DFT results

| Formula | Symmetry | Method | Formation energy [eV/atom] |
|---|---|---|---|
| MgAlIrS4 | Imma | r2SCAN | -1.04 |